DFT results

Ag2Au6Si [P-62m] / DFT-r2SCAN / reflectance at 450 nm: 57 % / reflectance at 550 nm: 71 % / reflectance at 633 nm: 75 % / reflectance at 650 nm: 76 %
Ca8Mg2Ag [C2/m] / DFT-r2SCAN / reflectance at 450 nm: 56 % / reflectance at 550 nm: 68 % / reflectance at 633 nm: 74 % / reflectance at 650 nm: 74 %
MgNiCuZn [F-43m] / DFT-r2SCAN / reflectance at 450 nm: 50 % / reflectance at 550 nm: 50 % / reflectance at 633 nm: 55 % / reflectance at 650 nm: 60 %
Ta2GeC [P63/mmc] / DFT-r2SCAN / reflectance at 450 nm: 48 % / reflectance at 550 nm: 50 % / reflectance at 633 nm: 56 % / reflectance at 650 nm: 57 %
PaIrPd2 [P4/mmm] / DFT-r2SCAN / reflectance at 450 nm: 49 % / reflectance at 550 nm: 53 % / reflectance at 633 nm: 53 % / reflectance at 650 nm: 52 %
Zr2Ir3Ge [R-3m] / DFT-r2SCAN / reflectance at 450 nm: 48 % / reflectance at 550 nm: 53 % / reflectance at 633 nm: 54 % / reflectance at 650 nm: 55 %
ZrAu2 [P6/mmm] / DFT-r2SCAN / reflectance at 450 nm: 56 % / reflectance at 550 nm: 62 % / reflectance at 633 nm: 57 % / reflectance at 650 nm: 57 %
V2W5Mo [Pbam] / DFT-r2SCAN / reflectance at 450 nm: 54 % / reflectance at 550 nm: 55 % / reflectance at 633 nm: 59 % / reflectance at 650 nm: 59 %
La4MgZn2Ga [R-3m] / DFT-r2SCAN / reflectance at 450 nm: 55 % / reflectance at 550 nm: 63 % / reflectance at 633 nm: 60 % / reflectance at 650 nm: 59 %
TiVCP [P63mc] / DFT-r2SCAN / reflectance at 450 nm: 45 % / reflectance at 550 nm: 51 % / reflectance at 633 nm: 53 % / reflectance at 650 nm: 53 %
Sc2IrSi3 [Cm] / DFT-r2SCAN / reflectance at 450 nm: 50 % / reflectance at 550 nm: 52 % / reflectance at 633 nm: 57 % / reflectance at 650 nm: 57 %
GdC2 [I4/mmm] / DFT-r2SCAN / reflectance at 450 nm: 54 % / reflectance at 550 nm: 62 % / reflectance at 633 nm: 62 % / reflectance at 650 nm: 65 %
Y2IrSn6 [Cmmm] / DFT-r2SCAN / reflectance at 450 nm: 48 % / reflectance at 550 nm: 50 % / reflectance at 633 nm: 52 % / reflectance at 650 nm: 52 %
Ta2Al5Ge5 [Cmcm] / DFT-r2SCAN / reflectance at 450 nm: 56 % / reflectance at 550 nm: 54 % / reflectance at 633 nm: 53 % / reflectance at 650 nm: 53 %
Y2Ag3MgSe6 [C2/m] / DFT-r2SCAN / reflectance at 450 nm: 29 % / reflectance at 550 nm: 22 % / reflectance at 633 nm: 18 % / reflectance at 650 nm: 17 %
BaNiZn2Ga [P4/mmm] / DFT-r2SCAN / reflectance at 450 nm: 59 % / reflectance at 550 nm: 57 % / reflectance at 633 nm: 54 % / reflectance at 650 nm: 52 %